MFM capacitor at V = 0 (film: Pca21 Hf0.5Zr0.5O2 (001), both electrodes: W (110)), 8 cation layers thick, ordered alloy, bcc W strained to match the film, abrupt interfaces, single domain, polarization relative to cubic fluorite, 1/2 extra F per outermost cation at the top interface, P pointing away from that interface by TASK on r²SCAN+rVV10 geometries (remark: not checked against measurements) → Φ_n(top interface) − Φ_n(stoichiometric top interface) -0.16 eV
polar tetragonal (P4mm) PbTiO3(001) slab between the (001) faces of two short-circuited platinum electrodes, 17 cation planes thick, ending in TiO2, fcc Pt strained to fit the film, abrupt single-domain model, with Sn in place of all the outermost cations at its top interface, polarized toward the top interface by r²SCAN+rVV10 (remark: not checked against measurements; carriers spilled into the film in r2SCAN+rVV10, so barriers and fields reflect a pinned band edge, not the interface) → Φ_n(top interface) − Φ_n(stoichiometric top interface) 2.17 eV
MFM capacitor at V = 0 (film: Pca21 Hf0.5Zr0.5O2 (111), both electrodes: Ru (0001)), 6 cation planes thick, ordered alloy, hcp Ru strained to fit the film, abrupt single-domain model, polarization counted from cubic fluorite, with 1/2 O added and 1/2 H added for each outermost cation at its top interface, polarized away from the top interface by RPBE on r²SCAN+rVV10 geometries (remark: not checked against measurements) → Φ_n(top interface) − Φ_n(stoichiometric top interface) 0.46 eV
Pt(111)/w-Al0.67Sc0.33N(0001)/Pt(111) capacitor in short circuit, 8 cation planes thick, ordered alloy with zigzag chains of the rarer cation, fcc Pt strained to fit the film, abrupt single-domain model, with 1/3 N removed and 1/3 O added for each outermost cation at its top interface, polarized away from the top interface by r²SCAN+rVV10 (remark: not checked against measurements) → Φ_n(top interface) − Φ_n(stoichiometric top interface) 0.14 eV